DFT results

r2SCAN on HSE06 geometries predicts that a Mg atom occupying a Ga lattice site neighboring a Zn atom occupying a Ga lattice site in GaN (gallium nitride) (charge 0, spin 1, about Cs symmetry, nucleus: Ga with 4 N at 1.92 to 1.95 Å, 1.92 Å from the atom with the most spin, mean of 2 alike) (remark: probably depends on the cell's size) has a ⁶⁹Ga nuclear quadrupole coupling eQV_zz/h of 5.08 MHz and an atomic spin population (Voronoi partitioning) of -0.005 electrons.